formula; case; theory; remark; ⁶⁷Zn NMR quadrupolar coupling parameter C_Q [MHz]
amorphous Ga-Zn mixed oxide with a molar Ga-to-Zn ratio of 1:5; "Zn atom (bonded to 4 O; 3.19 Å from the defect) at interstitial H (charge -1; as a hydroxyl; nearest metals Zn at 2.5 Å, Zn at 2.5 Å, Zn at 2.8 Å, Zn at 2.9 Å and Ga at 3.0 Å)"; LAK on r2SCAN geometries; "such values missed their lab check; a learned potential made the glass; metals trap two of the electrons, and in HSE06 such forms are almost never as stable as charge +1; includes a lasting rearrangement of the glass"; 5.9